Computed values

1. HgMgP₄Si₂ (I-4): DFT (PBEsol) elastic tensor component C44 50.07 GPa, Voigt-Reuss-Hill Poisson ratio ν_VRH 0.300, longitudinal wave velocity of the polycrystalline aggregate 5.674 km s⁻¹, transverse elastic wave velocity in the polycrystal 3.030 km s⁻¹, Debye temperature from elastic constants 366.6 K
2. Cr₄Ru (I4/m): MACE-MPA-0 (machine-learned potential) elastic tensor component C44 106.2 GPa, Voigt-Reuss-Hill Poisson ratio ν_VRH 0.285, longitudinal wave velocity of the polycrystalline aggregate 6.418 km s⁻¹, transverse elastic wave velocity in the polycrystal 3.518 km s⁻¹, Debye temperature from elastic constants 507.6 K
3. Al₃As₃BiGa (R3m): DFT (PBEsol) elastic tensor component C44 30.20 GPa, maximum zone-centre vibrational frequency of the computational cell 355.8 cm⁻¹, Voigt-Reuss-Hill Poisson ratio ν_VRH 0.268, longitudinal wave velocity of the polycrystalline aggregate 4.695 km s⁻¹, transverse elastic wave velocity in the polycrystal 2.642 km s⁻¹, Debye temperature from elastic constants 299.9 K
4. Fe5Pt3PdNi (P4mm): SevenNet-l3i5 (machine-learned potential) elastic tensor component C44 40.33 GPa, Voigt-Reuss-Hill Poisson ratio ν_VRH 0.399, longitudinal wave velocity of the polycrystalline aggregate 4.320 km s⁻¹, transverse elastic wave velocity in the polycrystal 1.769 km s⁻¹, Debye temperature from elastic constants 248.8 K
5. 9R-barium metasilicate: DFT (PBEsol) elastic tensor component C44 73.23 GPa, Voigt-Reuss-Hill Poisson ratio ν_VRH 0.238, longitudinal wave velocity of the polycrystalline aggregate 6.691 km s⁻¹, transverse elastic wave velocity in the polycrystal 3.921 km s⁻¹, Debye temperature from elastic constants 570.4 K
6. AlFeGa (I4mm): DFT (PBEsol) elastic tensor component C44 153.2 GPa, Voigt-Reuss-Hill Poisson ratio ν_VRH 0.238, longitudinal wave velocity of the polycrystalline aggregate 6.594 km s⁻¹, transverse elastic wave velocity in the polycrystal 3.868 km s⁻¹, Debye temperature from elastic constants 550.2 K
7. Co₈V (I4/mmm): MACE-MPA-0 (machine-learned potential) elastic tensor component C44 143.1 GPa, Voigt-Reuss-Hill Poisson ratio ν_VRH 0.288, longitudinal wave velocity of the polycrystalline aggregate 6.352 km s⁻¹, transverse elastic wave velocity in the polycrystal 3.467 km s⁻¹, Debye temperature from elastic constants 518.0 K
8. Ag2CuTaTe4 (P-42m): PET-OMat-S (machine-learned potential) elastic tensor component C44 7.88 GPa, Voigt-Reuss-Hill Poisson ratio ν_VRH 0.288, longitudinal wave velocity of the polycrystalline aggregate 2.307 km s⁻¹, transverse elastic wave velocity in the polycrystal 1.259 km s⁻¹, Debye temperature from elastic constants 132.4 K
9. Na2BeGeCl6 (R3): MACE-MPA-0 (machine-learned potential) elastic tensor component C44 4.42 GPa, maximum zone-centre vibrational frequency of the computational cell 693.0 cm⁻¹, Voigt-Reuss-Hill Poisson ratio ν_VRH 0.332, longitudinal wave velocity of the polycrystalline aggregate 3.205 km s⁻¹, transverse elastic wave velocity in the polycrystal 1.607 km s⁻¹, Debye temperature from elastic constants 178.8 K
10. AgCaPdZn (R3m): PET-OMAD-S (machine-learned potential) elastic tensor component C44 19.43 GPa, Voigt-Reuss-Hill Poisson ratio ν_VRH 0.294, longitudinal wave velocity of the polycrystalline aggregate 3.607 km s⁻¹, transverse elastic wave velocity in the polycrystal 1.948 km s⁻¹, Debye temperature from elastic constants 238.3 K
11. Mg2SeTe (P4/mmm): SevenNet-0 (machine-learned potential) elastic tensor component C44 25.44 GPa, Voigt-Reuss-Hill Poisson ratio ν_VRH 0.273, longitudinal wave velocity of the polycrystalline aggregate 4.532 km s⁻¹, transverse elastic wave velocity in the polycrystal 2.534 km s⁻¹, Debye temperature from elastic constants 291.5 K
12. Na3YCl6 (R-3): PET-MAD-S 1.6+D3(BJ) (machine-learned potential) elastic tensor component C44 14.00 GPa, Voigt-Reuss-Hill Poisson ratio ν_VRH 0.319, longitudinal wave velocity of the polycrystalline aggregate 3.910 km s⁻¹, transverse elastic wave velocity in the polycrystal 2.015 km s⁻¹, Debye temperature from elastic constants 227.3 K
13. Fe7PtNi6 (P4/mmm): MACE-MPA-0 (machine-learned potential) elastic tensor component C44 112.0 GPa, Voigt-Reuss-Hill Poisson ratio ν_VRH 0.301
14. Cu₂STe (I-42d): PET-OMAD-S (machine-learned potential) elastic tensor component C44 8.03 GPa, Voigt-Reuss-Hill Poisson ratio ν_VRH 0.461
15. AsNaRb₂ (P6₃/mmc): MACE-MPA-0 (machine-learned potential) elastic tensor component C44 8.29 GPa, Voigt-Reuss-Hill Poisson ratio ν_VRH 0.239, longitudinal wave velocity of the polycrystalline aggregate 2.656 km s⁻¹, transverse elastic wave velocity in the polycrystal 1.556 km s⁻¹, Debye temperature from elastic constants 153.7 K
16. O₆PbRuTe (P312): MACE-MPA-0 (machine-learned potential) elastic tensor component C44 32.93 GPa, Voigt-Reuss-Hill Poisson ratio ν_VRH 0.298, longitudinal wave velocity of the polycrystalline aggregate 4.402 km s⁻¹, transverse elastic wave velocity in the polycrystal 2.359 km s⁻¹, Debye temperature from elastic constants 318.5 K